Pt2Al3 (space group P-3m1), self-supporting film (orientation (0001), thickness 3.11 nm), 30-atomic-layer slab, Al-terminated on both sides, unrelaxed spacing of 0.97 Å to the subsurface Pt layer / RPBE on rescaled r2SCAN geometries / g(E_F), electronic density of states per atom at the Fermi level 0.202 states/(eV atom)